Simulation summary

Au₂AgPdIn₂ (space group P4̄m2, tetragonal) / HSE06 hybrid DFT / E_f -0.17 eV atom⁻¹
HfTa₃C₄ (space group Pm3̄m, cubic) / DFT (PBEsol) / lowest zone-centre optic mode frequency (negative when imaginary) 156.9 1/cm / electron-phonon interaction constant lambda 0.662 / electron MFP at 300 K 5.585 nm
TlAlS₂ (space group C2/c, monoclinic) / MACE-MPA-0 (machine-learned potential) (remark: doubtful: it relaxed to a cell whose proportions differ from the given one's by over 8%) / lowest zone-centre optic mode frequency (negative when imaginary) 25.17 1/cm
AgCuSc₂Se₄ (space group I4̄2m, tetragonal) / r2SCAN meta-GGA / E_f -1.15 eV atom⁻¹